## ScIrBi [F-43m]
DFT-r2SCAN results
calculated band gap: 0.00 eV

## PdV [P4/mmm], (110) surface plane, thickness t = 5.6 Å
DFT-HSE06 results
calculated band gap: 0.00 eV

## Mg4NbRh5 [P4/mmm], (110) surface, 8.8 Å film
HSE12 results
calculated band gap: 0.00 eV

## Rb3O4F [I4/mmm], (100) surface plane, thickness t = 10.1 Å
DFT-HSE06 results
calculated band gap: 0.00 eV

## Nb2NiS4Se2 [C2/m]
HSE06+D3(BJ) results
calculated band gap: 0.00 eV

## Pt4Pd5Ge4 [I4/m]
DFT-HSE06 results
calculated band gap: 0.00 eV

## AlIn3Cu2 [Fmm2]
DFT-PBEsol results
calculated band gap: 0.00 eV

## Al3In2P3S3 [Pmm2]
TASK results
calculated band gap: 2.40 eV